chalcopyrite CdSnP₂, (100)-plane biaxial strain: -1% | PBEsol | average electron effective mass 0.04 m_e [observed: unstrained CdSnP2 (I-42d): electron mass 0.035 m_e (density-of-states)]